Computed values

r²SCAN gives CrHgTeO6 (space group C2/c, monoclinic) a volumetric mass density of 6.76 g/cc, a formation energy ΔE_cp relative to the most competing phases of 12 meV atom⁻¹ and a crystal binding energy relative to isolated atoms of 3.86 eV per atom.

r2SCAN+rVV10 gives PbCaTe2 (space group I4_1/amd, tetragonal) a volumetric mass density of 6.27 g/cc, a formation energy ΔE_cp relative to the most competing phases of 13 meV atom⁻¹ and a crystal binding energy relative to isolated atoms of 3.78 eV per atom.

r2SCAN+rVV10 predicts that LuAM (Al2Lu4O9) has a volumetric mass density of 7.77 g/cc, a formation energy ΔE_cp relative to the most competing phases of 55 meV atom⁻¹ and a crystal binding energy relative to isolated atoms of 7.14 eV per atom.

r²SCAN gives AuMgF5 (space group P-1, triclinic) a volumetric mass density of 5.50 g/cc, a formation energy ΔE_cp relative to the most competing phases of 17 meV atom⁻¹ and a crystal binding energy relative to isolated atoms of 3.67 eV per atom.

r²SCAN gives K2Cs2OI2 (space group I4/mmm, tetragonal) a volumetric mass density of 3.60 g/cc, a formation energy ΔE_cp relative to the most competing phases of -9 meV atom⁻¹ and a crystal binding energy relative to isolated atoms of 2.74 eV per atom.

r2SCAN+U gives VNb4O12 (space group P1, triclinic) a volumetric mass density of 4.75 g/cc and a formation energy ΔE_cp relative to the most competing phases of 49 meV atom⁻¹.

r2SCAN+U+rVV10 predicts that Na2SO3 (space group P-3, trigonal) has a volumetric mass density of 2.74 g/cc and a formation energy ΔE_cp relative to the most competing phases of 64 meV atom⁻¹. In experiments on it, the density is 2.633 g/cm³ (given as specific gravity).

r²SCAN gives SnZnAg6 (space group Pmm2, orthorhombic) a volumetric mass density of 9.78 g/cc, a formation energy ΔE_cp relative to the most competing phases of 35 meV atom⁻¹, a crystal binding energy relative to isolated atoms of 2.72 eV per atom and an electronic DOS g(E_F) of 0.31 per eV per atom.

r²SCAN gives Ti4YN6 (space group Cmcm, orthorhombic) a volumetric mass density of 5.24 g/cc, a formation energy ΔE_cp relative to the most competing phases of -27 meV atom⁻¹, a crystal binding energy relative to isolated atoms of 6.52 eV per atom and an electronic DOS g(E_F) of 0.16 per eV per atom.

r2SCAN+rVV10 predicts that W3Se5S (space group C2/m, monoclinic) has a volumetric mass density of 8.91 g/cc, a formation energy ΔE_cp relative to the most competing phases of 1 meV atom⁻¹ and a crystal binding energy relative to isolated atoms of 5.30 eV per atom.

r²SCAN gives Fe2La7Li3O16 (space group Cm, monoclinic) a volumetric mass density of 6.23 g/cc, a formation energy ΔE_cp relative to the most competing phases of 18 meV atom⁻¹ and a crystal binding energy relative to isolated atoms of 6.11 eV per atom.

r2SCANh predicts that Pd2Nd2O5 (space group P4_2/m, tetragonal) has a volumetric mass density of 8.00 g/cc and a formation energy ΔE_cp relative to the most competing phases of -56 meV atom⁻¹. Experimentally, it has a density of 8.074 g/cm³ (X-ray density, X-ray powder diffraction).